Crystal  Space group  Case  Theory  Remark  Result  measured
ordered TaWS1.5Se2.5  P3m1  neutral Va_W (site 2 of 2), 48-atom cell, chemical potentials of the pure elements  r²SCAN-L  doubtful: it includes the strain energy of another functional's geometry  energy of formation 4.84 eV  -
wurtzite magnesium selenide  -  Hf_Mg, on 1 of 24 sublattice sites  DFT-r2SCAN  -  total magnetic moment per cell 2 Bohr magnetons; largest atomic spin magnetic moment 1.032 Bohr magnetons  -
ordered Ga0.4Al0.6P0.2As0.8  R3m  Zn_Al (site 2 of 3), on 1 of 21 sublattice sites  DFT-r2SCAN  -  energy of substitution 1.43 eV  -
Ba2Au3Si  Pmm2  -  TM  -  N(E) within ~0.4 eV of EF 0.574 states/eV per atom  -
NaMg2AlSe4  I-42m  -  PET-MAD-S 1.6 (machine-learned potential)  without LO-TO splitting  highest Γ-point phonon frequency 359 1/cm  -
Ti7Al  Fm-3m  -  AM05  -  N(E) within ~0.4 eV of EF 1.519 states/eV per atom  -
W2TiSiC4  P3m1  B_C (next to 4 W), on 1 of 16 sublattice sites  DFT-r2SCAN  -  cell parameter a 3.214 Å; lattice parameter c 10.99 Å; doped-site bond distance d_avg, averaged over the 4 nearest neighbours 2.113 Å; volumetric strain based on volume per atom 0.533 %  -
tetragonal sodium aluminium hydride(1 0 1) surface  -  slab thickness = 9.0 Å  DFT-HSE06  -  calculated energy gap 5.50 eV  -
CsCdZn3As3  Pmm2  neutral Va_As (next to 2 Cd and 2 Zn), 32-atom cell, chemical potentials of the pure elements  DFT-r2SCAN  -  energy of formation 1.65 eV  -
Pt5Cu7  C2/m  -  PET-OMat-S (machine-learned potential)  -  Hill shear modulus 53.47 GPa; polycrystalline Young's modulus (Hill) 145.9 GPa; Poisson's ratio (Voigt–Reuss–Hill average) 0.365; longitudinal sound velocity vl (polycrystalline) 4.165 km s⁻¹; polycrystalline shear wave velocity 1.922 km s⁻¹; θD^el 270.2 K  -
Ru2Ni3Al5  Cmmm  (100) surface, 6.1 Å film  DFT-r2SCAN  -  N(E) within ~0.2 eV of EF 0.659 states/eV per atom  -
stannite Ag2CdSnSe4  -  Cl_Se, on 1 of 20 sublattice sites  AM05  doubtful: it includes the strain energy of another functional's geometry  energy of substitution -0.04 eV  -
HoH3O3  P63/m  -  DFT-PBEsol  -  cell parameter a 6.234 Å; lattice parameter c 3.481 Å; crystal density 6.121 g/cc; mean nearest-neighbor separation 1.179 Å; min. internuclear distance 0.976 Å  a = 6.24, c = 3.53 Å (hexagonal), density 6.02 g/cm³
ordered Cd0.375Zn0.625Te  Pmm2  neutral Zn_Te (site 2 of 6), cell size N_atoms = 32  DFT (LDA)  doubtful  total magnetic moment per cell 0.246 Bohr magnetons; largest atomic spin magnetic moment 0.022 Bohr magnetons  -
Ag2SiSeTe2  Cmc21  -  PET-OMAD-S (machine-learned potential)  -  θD^el 168.3 K  -
La4PdAg3  P4/mmm  Pt_Ag (14-fold site), on 1 of 12 sublattice sites  r²SCAN+D3(BJ)-ATM+SOC  -  N(E) within ~0.4 eV of EF 0.872 states/eV per atom  -
tetragonal YC2  I4/mmm  P substituting for C, 1 in 16  optB88-vdW  -  N(E) within ~0.4 eV of EF 0.264 states/eV per atom  -
Sc3BC3  -  slab model of the (110) surface, ~12 Å thick, indexed on the ordered crystal's axes, outermost Sc replaced by Hf  DFT-r2SCAN  -  N(E) within ~0.2 eV of EF 0.264 states/eV per atom  -
LaPd6Bi  P4/mmm  Sn substituting for Bi, 1 in 4  optPBE-vdW  -  energy of substitution -0.97 eV  -
Hf2TaS5Te  P3m1  Se_S (site 4 of 5), on 1 of 20 sublattice sites  PET-MAD-S 1.6 (machine-learned potential)  doubtful: it includes the strain energy of another functional's geometry  energy of substitution 0.49 eV  -
Ti2TaNbC3  R3m  neutral Ta vacancy, 28-atom cell, from the pure elements  DFT-PBEsol  -  energy of formation 6.45 eV  -
Pt5Ni3  P4/mmm  Cu substituting for Ni (site 2 of 2), 8.33% Cu  DFT-PBEsol  -  N(E) within ~0.4 eV of EF 1.415 states/eV per atom; spin polarization P close to the Fermi level -28.87 %; total magnetic moment per cell 13.14 Bohr magnetons; largest atomic spin magnetic moment 0.790 Bohr magnetons  -
Li2O (lithia)  P42/mnm  (0 0 1) slab, slab thickness = 10.7 Å  DFT-HSE06  -  E_vac − E_CBM 1.39 eV  -
Sr2PdAuIn4(0 1 0) surface  Amm2  slab thickness = 6.8 Å  DFT-HSE06  -  work function φ 3.32 eV  -